- GaBP$_2$ in P3m1: DFT-PBE average electron effective mass 0.33 mₑ
- Ca$_3$NSb in Pm$\bar{3}$m, constrained to the Ca$_3$NBi lattice: DFT-PBE average electron effective mass 0.18 mₑ